DFT results

Within r²SCAN+rVV10, the reaction aniline → NHPh* + H* (dissociative adsorption) on clean Mo(110) (1.12 nm² supercell) is found to have a ΔZPE‡ (transition state minus adsorbed state) of -0.20 eV, a difference in zero-point energy between the transition state and the separated reactants of -0.27 eV, a change in the pre-reaction adsorption energy on including ZPE of -0.07 eV and a ZPE correction to the reaction energy, separated reactants → product of -0.21 eV. Within optB88-vdW//r²SCAN+rVV10, tetrakis(tert-butoxo)hafnium adsorbed on a full inhibitor layer of trimethoxy(propyl)silane (bound by Si(nPr)(OMe)3 → SiC6H15O3* + ½ H2; 1.9 per nm²) on clean Ru(0001) (surface cell area 1.57 nm²) (remark: not checked against measurements) is found to have an adsorption energy for molecular (undissociated) adsorption, negative if favorable of -1.33 eV. MgCp2 adsorbed on bare θ-TaN(0001), ending in Ta (intact molecule, surface coverage 1.12 nm^-2) was studied in r²SCAN+rVV10 (remark: partly dissociated, with a bond stretched by over 18%; the surface is metastable, as it has a lower form; at best metastable, as a reacted form is lower in r2SCAN+rVV10), where its shortest Mg_ads–Ta_surf bond distance equals 2.91 Å, its shortest C_ads–Ta_surf bond distance equals 2.31 Å, its shortest H_ads–Ta_surf bond distance equals 1.98 Å, its largest change in Mg-C bond length on adsorption equals 0.890 Å, its largest change in C-H bond length on adsorption equals 0.114 Å and its largest adsorption-induced change in C-C bond length equals 0.078 Å. Within HSE06 (relaxed in HSE06) + transition-state theory with r²SCAN prefactors, interstitial H in amorphous InGaZnO4 of low density (5.24 g/cm³) (168-atom sample no. 4) (remark: a learned potential made the glass; the activation energy is too high, to judge by measurements) is found to have a log10 D (cm²/s) at 100 °C, q = +1 of -19.1, a log10 D (cm²/s) at 200 °C, q = +1 of -15.6, a log10 D (cm²/s) at 300 °C, q = +1 of -13.3 and a log10 D (cm²/s) at 400 °C, q = +1 of -11.7.